## AgIn$_{3}$As$_{2}$Se$_{2}$ (P$\bar{4}$m2), (001) surface
r²SCAN+rVV10 results
semilocal electron affinity χ = E$_{vac}$ − E$_{C}$: 5.09 eV
IE (semilocal DFT): 5.23 eV